Simulation summary

Mo2NbW2 (Fmm2) (ε_biax = -1.5% in the (001) plane) was studied in GGA-PBEsol, where its a-axis lattice constant equals 3.115 Å, its cell parameter along the b axis equals 4.409 Å, its lattice constant c equals 22.72 Å, its D_calc equals 13.89 g/cm³, its average nearest-neighbor distance ⟨d_NN⟩ equals 2.699 Å and its minimum first-shell coordination distance d_min of W equals 2.699 Å.
HfSi8Ti3W3Zr (Pmm2) was studied in GGA-PBE, where its a-axis lattice constant equals 3.136 Å, its cell parameter along the b axis equals 8.075 Å, its lattice constant c equals 9.933 Å, its D_calc equals 7.852 g/cm³, its average nearest-neighbor distance ⟨d_NN⟩ equals 2.624 Å and its minimum first-shell coordination distance d_min of Zr equals 2.743 Å.
Within GGA-PBE, Hf2ZrNbO8 (Pmm2) is found to have an a-axis lattice constant of 3.592 Å, a cell parameter along the b axis of 3.592 Å, a lattice constant c of 10.40 Å, a D_calc of 8.280 g/cm³, an average nearest-neighbor distance ⟨d_NN⟩ of 2.061 Å and a minimum first-shell coordination distance d_min of Nb of 2.043 Å.
Al2CS (R3m) was studied in GGA-PBE, where its a-axis lattice constant equals 3.455 Å, its lattice constant c equals 18.23 Å, its D_calc equals 2.591 g/cm³, its average nearest-neighbor distance ⟨d_NN⟩ equals 2.044 Å, its minimum first-shell coordination distance d_min of C equals 1.915 Å and its maximum first-shell C–neighbour separation r_max equals 2.027 Å.
ordered GeS0.5Se0.5 (R-3m) (1 GPa) was studied in GGA-PBEsol, where its a-axis lattice constant equals 3.838 Å, its lattice constant c equals 18.77 Å, its D_calc equals 5.332 g/cm³, its average nearest-neighbor distance ⟨d_NN⟩ equals 2.693 Å, its minimum first-shell coordination distance d_min of Se equals 2.753 Å and its maximum first-shell Se–neighbour separation r_max equals 2.753 Å.
Within GGA-PBEsol, ZrTi2CrC4 (C2/m) (+0.5% biaxial strain in the (001) plane) is found to have an a-axis lattice constant of 10.21 Å, a cell parameter along the b axis of 3.103 Å, a lattice constant c of 5.271 Å, a D_calc of 5.789 g/cm³, an average nearest-neighbor distance ⟨d_NN⟩ of 2.137 Å and a minimum first-shell coordination distance d_min of Ti of 2.113 Å.
As measured, unstrained Ti (α (hcp), P63/mmc) has a = 2.95, c = 4.65 Å. As measured, unstrained Ti (α, hcp, P63/mmc) has a density of 4.506 g/cm³ (293 K). Within GGA-PBE, alpha-Ti ([1-100] axis strained uniaxially by +1.5%) is found to have an a-axis lattice constant of 2.967 Å, a lattice constant c of 4.635 Å, a D_calc of 4.545 g/cm³, an average nearest-neighbor distance ⟨d_NN⟩ of 2.865 Å, a minimum first-shell coordination distance d_min of Ti of 2.865 Å and a maximum first-shell Ti–neighbour separation r_max of 2.967 Å.
Al3B3N8Sc2 (Pm) (2 GPa) was studied in r2SCAN meta-GGA, where its a-axis lattice constant equals 5.428 Å, its cell parameter along the b axis equals 2.994 Å, its lattice constant c equals 9.264 Å, its D_calc equals 3.478 g/cm³, its average nearest-neighbor distance ⟨d_NN⟩ equals 1.716 Å and its minimum first-shell coordination distance d_min of Sc equals 2.000 Å.
Within GGA-PBE, Au4In7Sb (R3m) is found to have an a-axis lattice constant of 4.726 Å, a lattice constant c of 46.81 Å, a D_calc of 9.425 g/cm³ and an average nearest-neighbor distance ⟨d_NN⟩ of 2.893 Å.
Within r2SCAN meta-GGA, BaO9Sn3Sr2 (P4/mmm) ([110] axis strained uniaxially by +0.8%) is found to have an a-axis lattice constant of 4.102 Å, a lattice constant c of 12.25 Å, a D_calc of 6.550 g/cm³, an average nearest-neighbor distance ⟨d_NN⟩ of 2.208 Å, a minimum first-shell coordination distance d_min of Sr of 2.867 Å and a maximum first-shell Sr–neighbour separation r_max of 2.915 Å.
NbPtS4 (P2/m) (1 GPa) was studied in PBE+D3(BJ), where its a-axis lattice constant equals 5.341 Å, its cell parameter along the b axis equals 3.482 Å, its lattice constant c equals 5.918 Å, its D_calc equals 6.281 g/cm³ and its average nearest-neighbor distance ⟨d_NN⟩ equals 2.419 Å.
Within r2SCAN meta-GGA, TiTa2NbO8 (Immm) (at 6 GPa) is found to have an a-axis lattice constant of 5.865 Å, a cell parameter along the b axis of 6.752 Å, a lattice constant c of 6.818 Å, a D_calc of 7.757 g/cm³, an average nearest-neighbor distance ⟨d_NN⟩ of 1.988 Å and a minimum first-shell coordination distance d_min of O of 1.981 Å.
Experimentally, unstrained GaSb (F-43m) has a density of 5.619 g/cm³ (single crystal, 293 K). 2H-GaSb ([11-20] axis strained uniaxially by -1%) was studied in GGA-PBEsol, where its a-axis lattice constant equals 4.307 Å, its lattice constant c equals 7.110 Å, its D_calc equals 5.604 g/cm³, its average nearest-neighbor distance ⟨d_NN⟩ equals 2.635 Å, its minimum first-shell coordination distance d_min of Ga equals 2.635 Å and its maximum first-shell Ga–neighbour separation r_max equals 2.654 Å.
Within GGA-PBEsol, AlAs4Ga4P (I-4m2) is found to have an a-axis lattice constant of 3.976 Å, a lattice constant c of 28.03 Å, a D_calc of 4.769 g/cm³ and an average nearest-neighbor distance ⟨d_NN⟩ of 2.426 Å.
LaAgO2 (R-3m) (at 10 GPa) was studied in GGA-PBEsol, where its a-axis lattice constant equals 3.675 Å, its lattice constant c equals 17.86 Å, its D_calc equals 6.647 g/cm³, its average nearest-neighbor distance ⟨d_NN⟩ equals 2.064 Å, its minimum first-shell coordination distance d_min of O equals 1.969 Å and its maximum first-shell O–neighbour separation r_max equals 1.969 Å.
Within GGA-PBEsol, ordered Ta0.5Nb0.5Co2 (R-3m) is found to have an a-axis lattice constant of 4.692 Å, a lattice constant c of 23.00 Å, a D_calc of 11.58 g/cm³, an average nearest-neighbor distance ⟨d_NN⟩ of 2.479 Å, a minimum first-shell coordination distance d_min of Nb of 2.748 Å and a maximum first-shell Nb–neighbour separation r_max of 2.873 Å.